Computed values

[r²SCAN] 6H-carborundum, [0001] axis strained uniaxially by +1.5% (remark: doubtful): effective mass of electrons = 0.61 m_0 [expt.: unstrained SiC (6H, P63mc): electron mass 0.69 m_e]